First-principles data

Q: What does r2SCAN give for Gd on Ga's site in wurtzite GaN (P63mc) (neutral)?
A: The displacement of Gd from the lattice site is 0.05 Å.